Computed values

According to PBEsol, Cu6ZnGe (P-6m2) (-1.6% biaxial strain in the (0001) plane) has a strain component in the direction normal to (0001) of 1.136 %.

According to PBE, ZrNbN2 (P-6m2, no. 187) (ε_biax = -3% in the (0001) plane) has a strain component in the direction normal to (0001) of 1.529 %.

According to PBEsol, MgCo6Ge6 (P6/mmm, no. 191) (ε_biax = -1.5% in the (0001) plane) has a strain component in the direction normal to (0001) of 0.738 %.

According to PBEsol, alpha-Ti3AlC2 (ε_biax = +0.75% in the (0001) plane) has a strain component in the direction normal to (0001) of -0.356 %.